First-principles data

KEuSO4F [#2] by r2SCAN shifted to the HSE06 gap -> onset of direct absorption at 1 per μm 4.06 eV, theoretical onset above band gap 0.90 eV, onset of direct absorption at 10 per μm 4.29 eV, direct absorption at 589 nm 0.00 per μm, efficiency of an ideal solar cell 0.5 μm thick by direct absorption 0.4 %
IrSbS [#14] by r2SCAN + SOC -> valence spin splitting 0.00 meV, valence spin splitting coefficient α 0.00 eV Å, conduction spin splitting 0.00 meV, conduction spin splitting coefficient α 0.00 eV Å
TaCs3Se4 [#62] by HSE06 -> theoretical band gap 3.3 eV
Ni2CoSc2 [#71] by r2SCAN -> largest spin moment within a sphere 1.81 μB
Mo6VTa2 [#12] by r2SCAN -> elastic constant (C46) 28.0 GPa
AlB2-type calcium disilicide by r2SCAN -> interband ε2 (0.5 eV) 33, interband ε2 (0.75 eV) 45, interband ε2 (1 eV) 54, interband ε2 (1.25 eV) 19, interband ε2 (1.5 eV) 10, interband ε2 (2 eV) 4.1
Al3ZnY [#107] by r2SCAN -> volume 19 Å³ per atom
PdPb2Br6 [#14] by r2SCAN+rVV10 shifted to the HSE06 gap -> theoretical onset above band gap 0.13 eV, onset of direct absorption at 10 per μm 2.56 eV, direct absorption at 589 nm 0.00 per μm, efficiency of an ideal solar cell 0.5 μm thick by direct absorption 11.4 %
Au2GeBi [#160] by r2SCAN -> electrons per atom (filled shells, Bi 6s) 1.9, band centre from the Fermi level (filled shells, Bi 6s) -11.00 eV, electrons per atom (filled shells, Bi 6p) 3.1, band centre from the Fermi level (filled shells, Bi 6p) -3.26 eV
MnMgBr6 [#162] by r2SCAN+U+rVV10 -> electron density of states mass 4.3 m_e, effective density of conduction states at 300 K 2.2e+20 per cm³, distance to the next conduction band of its spin 0.00 eV, distance to the conduction bottom of the other spin 2.14 eV, hole mass 1.9 m_e, hole density of states mass 2.1 m_e
ZnScLa [#129] by r2SCAN -> mean Bader basin volume (La) 29.1 Å³, mean Bader basin volume (Sc) 14.4 Å³, mean Bader basin volume (Zn) 35.1 Å³
SnZr6Sb2 [#189] by r2SCAN -> bulk modulus 116 GPa